transition-state theory on HSE06-D3(BJ)//r²SCAN+rVV10 with a ωB97M-V cluster correction predicts that the reaction O-Ta(NMe2)4* + H2O + H2O → O-Ta(NMe2)3(OH)* + HNMe2 + H2O (co-reactant's ligand exchange; following O-H* + Ta(NMe2)5 → O-Ta(NMe2)4* + HNMe2; the grafted Ta is bonded to one O of the surface) on α-cristobalite SiO2(101) with 4.9 single silanols per nm² (1.63 nm² cell) (remark: r2SCAN+rVV10 missed its lab check on barriers; a barrierless path may exist; the products lie above the transition state) has a log10 of the first-order rate constant in s⁻¹ for barrier crossing from the adsorbed state at 100 °C of 7.3, a log10 of the first-order rate constant in s⁻¹ for barrier crossing from the adsorbed state at 200 °C of 8.0, a log10 of the first-order rate constant in s⁻¹ for barrier crossing from the adsorbed state at 300 °C of 8.5 and a log10 of the first-order rate constant in s⁻¹ for barrier crossing from the adsorbed state at 400 °C of 8.8.